Computed values

HSE06 on r²SCAN geometries run on InGaZnO₄ in a low-density amorphous state at 5.53 g/cm³, O atom (bonded to 2 In and 2 Zn; 3.81 Å from the defect) at an O vacancy (charge +2; the missing O was bonded to 2 Ga and 1 Zn; nearest metals Ga at 1.8 Å, Zn at 2.0 Å, Ga at 2.1 Å, Ga at 3.3 Å and Ga at 3.7 Å) (remark: such values missed their lab check; a learned potential made the glass) finished: quadrupole coupling C_Q of ¹⁷O = -1.79 MHz